Simulation summary

formula & system & theory & remark & result \\
\hline
reaction Pt(PF3)* → Pt* + PF3* on Si-terminated PtSi(011) (axes b < a < c) precovered with 12.7 Pt per nm² & A = 1.58 nm² & r²SCAN+rVV10//rev-vdW-DF2 & the same calculation in rev-vdW-DF2 missed its lab check on clean surfaces' barriers; the layer has a lower arrangement that the search missed; the barrier may be far too high, as the path may not begin at the reactant's lowest pose; the surface itself rearranges; counts from the reactant's rearranged layer; the top may be too high, as its layer is in a higher form than the reactant's; the layer is metastable; only an estimate, as no saddle converged & ΔETS relative to the clean surface (gas-phase reference for both) -1.51 eV \\
amorphous 1:1:2 indium-gallium-zinc oxide & O atom (bonded to 1 In and 3 Zn; 3.91 Å from the defect) at interstitial H (charge -1; as a hydroxyl; nearest metals Zn at 2.4 Å, Zn at 2.5 Å, Zn at 2.6 Å, Zn at 2.7 Å and In at 2.8 Å) & HSE06 on r²SCAN geometries & such values missed their lab check; a learned potential made the glass; it may ionize in a larger cell; metals trap two of the electrons, and in HSE06 such forms are almost never as stable as charge +1 & ¹⁷O C_Q 4.27 MHz \\